{"compound": "ZrSi3C2Ge2", "space_group": "R3m", "system": "at 4 GPa", "method": "BLYP", "calculated energy gap [eV]": 0.00}
{"compound": "PtCu6Al", "space_group": "R-3m", "method": "EAM (force field)", "lowest zone-center optical phonon frequency (negative if imaginary) [cm-1]": 76.36}